At the r2SCAN level, a (0 1 0)-oriented orthorhombic Ba$_{4}$InNbO$_{8}$ surface (#65) (terminated by O over Ba$_{2}$O, from the bulk band edges) shows an electron affinity of 0.3 eV.
According to r2SCAN+U, a (0 1 0)-oriented monoclinic Mn$_{2}$Nb$_{2}$O$_{7}$ surface (#12) (terminated by Mn over 2 O, from the bulk band edges) has an electron affinity of 3.4 eV.
According to HSE06, a (1 0 0)-oriented triclinic C$_{3}$H$_{8}$Cl$_{5}$N$_{2}$NaO$_{2}$Os surface (#2) (terminated by H over H, C (out of CHN), N (out of HNClO), Cl, C, HClO (out of HNClO), H, HN (out of CHN), C, NaOs and H, from the bulk band edges) has an electron affinity of 4.3 eV.
According to r2SCAN, a (1 0 0)-oriented monoclinic magnesium tetraphosphide surface (#14) (terminated by a half layer of Mg over P, from the bulk band edges) has an electron affinity of 3.3 eV.
According to r2SCAN, the (1 1 0) surface of tetragonal Sc$_{2}$VO$_{4}$(AsO$_{4}$) (#119) (terminated by 2 O over ScV, from the bulk band edges) has an electron affinity of 4.8 eV.
At the r2SCAN level, a (1 1 2)-oriented orthorhombic Ba$_{3}$Cu$_{2}$O$_{5}$ surface (#71) (terminated by Cu over O, from the bulk band edges) shows an electron affinity of 3.5 eV.
At the HSE06 level, a (10$\bar{1}$2)-oriented 6H-Ba$_{3}$Cr$_{2}$WO$_{9}$ surface (#194) (terminated by Ba (out of BaO$_{2}$) over a half layer of Ba, 2 O (out of BaO$_{2}$), Cr, 2 O, O, Ba, Cr$_{2}$W$_{2}$O$_{8}$, Ba, O, 2 O, Cr and BaO$_{2}$, from the bulk band edges) shows an electron affinity of 1.0 eV.
At the r2SCAN+rVV10 level, a (1 0 0)-oriented cubic Ga$_{7}$AlSb$_{8}$ surface (#216) (terminated by a half layer of Ga over 4 Sb, from the bulk band edges) shows an electron affinity of 3.9 eV.
At the HSE06 level, a (0 0 1)-oriented monoclinic Ge$_{4}$SeS$_{3}$ surface (#6) (terminated by S over Ge, Ge, S and S, from the bulk band edges) shows an electron affinity of 4.1 eV.
According to HSE06, a (1 1 0)-oriented cubic platinum diarsenide surface (#205) (terminated by As over Pt$_{2}$As$_{2}$, from the bulk band edges) has an electron affinity of 4.5 eV.
According to r2SCAN+rVV10, the (010) surface of La3SbS6 (Cmc21) (ending in Sb over 2 S, S and 3 La, from the bulk band edges) has an electron affinity of 4.0 eV.
According to r2SCAN+rVV10, a (0001)-oriented rhombohedral CuSbS$_{3}$ surface (#148) (terminated by 3 S over Cu, from the bulk band edges) has an electron affinity of 5.7 eV.
According to r2SCAN+rVV10, a (0 1 0)-oriented triclinic copper(II) hexafluoroantimonate surface (#2) (terminated by 2 F (out of 6 F) over Sb, 4 F (out of 6 F) and Cu, from the bulk band edges) has an electron affinity of 8.3 eV.
At the HSE06 level, the (001) surface of YP3O9 (P21/m) (ending in YO over O and 2 O, from the bulk band edges) shows an electron affinity of 0.3 eV.
At the r2SCAN level, the (11-1) surface of BeAs2 (C2/c) (ending in Be3As3 over 4 As, from the bulk band edges) shows an electron affinity of 4.2 eV.
At the HSE06 level, a (1 1 0)-oriented tetragonal Hg$_{3}$CdS$_{4}$ surface (#121) (terminated by Hg$_{2}$S$_{2}$ over HgCdS$_{2}$, from the bulk band edges) shows an electron affinity of 5.5 eV.